GGA-PBEsol gives a neutral oxygen vacancy (site 4 of 6) in Ga3InO6 (#8) (30 atoms per supercell, pure elements as reference) a formation energy of 4.41 eV.
LDA gives Hf4C3N (#221) a density of states within about 0.4 eV of the Fermi level of 0.176 states/eV per atom and an energy of mixing from HfN and HfC in the Fm-3m structure of -53.16 meV/atom.
r²SCAN gives AlSc3(0001) (#194) (5.0 Å thick film) a density of states within about 0.2 eV of the Fermi level of 1.439 states/eV per atom.
LDA predicts that LaCeTeI2 (#160) has a density of states within about 0.2 eV of the Fermi level of 1.974 states/eV per atom, a spin polarisation near the Fermi level of 72.62 % and a largest spin moment on one atom of 0.999 μB.
r²SCAN predicts that an atomically thin sheet of Sn2GeTe6 (remark: doubtful: it includes the strain energy of another functional's geometry) has a formation energy of -0.02 eV/atom.
r2SCAN+D4 gives CdMgS2(11-20) (#156) (4.0 Å thick film) an electron affinity of 3.32 eV.
HSE gives Al2PSb(11-20) (#160) (6.2 Å thick film) a calculated band gap of 0.53 eV.
SevenNet-l3i5 (machine-learned potential) gives ZrHfGe2O8 (#119) an elastic constant C44 of 79.90 GPa, a highest zone-centre vibration of the computed cell of 855.7 cm⁻¹, a Poisson's ratio (Hill average) of 0.314, a longitudinal speed of sound in a polycrystal of 7.017 km/s, a transverse speed of sound in a polycrystal of 3.651 km/s and an elastic Debye temperature of 531.3 K.